Calculated properties

| Formula | Space group | System | Method | Remark | Result | lab value |
|---|---|---|---|---|---|---|
| B28C3 | P1 | - | r2SCAN meta-GGA | - | computed E_gap 1.60 eV | - |
| Nd4Sb2O | I4/mmm | - | r2SCAN meta-GGA | - | mass density 7.29 g/cm3; density of states at the Fermi energy 0.519 per eV per atom | - |
| Na3Mn2P3 | P-1 | - | r2SCAN meta-GGA | - | mean atomic volume 19.6 Å³ per atom | - |
| MnCo2Ir | P4/mmm | - | r2SCAN meta-GGA | - | mass density 12.33 g/cm3; energy above the lowest-energy combination of other phases 16 meV/atom; atomization energy per atom 5.17 eV per atom; density of states at the Fermi energy 0.73 per eV per atom | - |
| Be4Al5V3O16 | P21/m | - | r2SCAN+U | - | mean atomic volume 8.7 Å³ per atom | - |
| NiPt | Pmma | (001) surface | r2SCAN meta-GGA | - | surface energy 1.84 J m⁻² | - |
| BiFeInTe4 | Pc | - | r2SCAN+rVV10 | - | enthalpy of formation -0.24 eV per atom | - |
| MgAlON | Pca21 | - | r2SCAN meta-GGA | - | mass density 3.04 g/cm3; energy above the lowest-energy combination of other phases 85 meV/atom; atomization energy per atom 5.45 eV per atom | - |
| Y3MoN5 | Pbcm | - | r2SCAN meta-GGA | - | mean atomic volume 16.1 Å³ per atom | - |
| HfTi7 | Im-3m | (321) surface | r2SCAN meta-GGA | perhaps lowered by a distortion | surface energy 1.92 J m⁻² | - |
| V2AuGe | C2/c | - | r2SCAN meta-GGA | - | mass density 9.63 g/cm3; energy above the lowest-energy combination of other phases 265 meV/atom; atomization energy per atom 4.22 eV per atom; density of states at the Fermi energy 0.47 per eV per atom | - |
| CuTi2SbO6 | P-3 | - | r2SCAN+rVV10 | - | computed minimum vertical gap between the valence and conduction bands 1.22 eV | - |
| GaCrGeS5 | P-1 | - | r2SCAN+rVV10 | the magnetic order is undecided | maximum local magnetic moment 2.73 Bohr magnetons; magnetisation μ0M 0.21 T; energetic preference for ferromagnetism over the lowest-lying alternative ordering 0.0 meV per magnetic atom | - |
| V5Mn2Zn3 | Pmma | - | r2SCAN meta-GGA | - | mean atomic volume 13.6 Å³ per atom | - |
| Sn(OH)Br | C2/m | - | r2SCAN+rVV10 | - | computed minimum vertical gap between the valence and conduction bands 2.39 eV | - |
| copper dichloride | P21/c | - | r2SCAN+U | - | mass density 3.70 g/cm3 | CuCl2 (C2/m): density = 3.386 g/cm³ |